When the reaction SiHCl3(g) → SiHCl2* + Cl* (dissociative adsorption) at two neighbouring atoms of a step's edge (bare Si and bare Si) on otherwise H-covered Si(001)-2×1 with unrebonded SB steps (4.73 nm² cell) is calculated with r²SCAN+rVV10 (remark: this method missed its lab check on barriers; a higher saddle may lie on the way; a spin crossing wasn't calculated), the activation barrier (from the adsorbed state) is 0.63 eV, the transition-state energy (relative to the separated reactants) is 0.25 eV, the reverse barrier is 2.58 eV and the overall barrier (largest rise from any state to a later one) is 0.63 eV.
We ran HSE06-D3(BJ)//r²SCAN+rVV10 with a ωB97M-V cluster correction on the etch step (*O)2SiF2 + PF3(g) → (*O)SiF3 + *OPF2 (PF3 breaking the Si-O back bond; once the site has reacted with 1 HF) on hydroxylated α-cristobalite SiO2(101) (4.9 OH/nm², single silanols) (1.63 nm² surface cell) (remark: r2SCAN+rVV10 missed its lab check on barriers) and found that its activation barrier (from the adsorbed state) is 1.97 eV, its transition-state energy (relative to the separated reactants) is 1.69 eV, its reverse barrier is 1.26 eV and its overall barrier (largest rise from any state to a later one) is 1.97 eV.
When the reaction N-H* + AlMe2(OiPr) → N-AlMe(OiPr)* + CH4 (first ligand exchange) on β-Si3N4 (0001) surface with NH2 and NH densities of 6.0 and 6.0 nm⁻², respectively (1.50 nm² surface cell) is calculated with r²SCAN+rVV10 (remark: this method missed its lab check on barriers), the activation barrier (from the adsorbed state) is 1.38 eV, the transition-state energy (relative to the separated reactants) is -0.46 eV and the reverse barrier (from the adsorbed products) is 1.22 eV.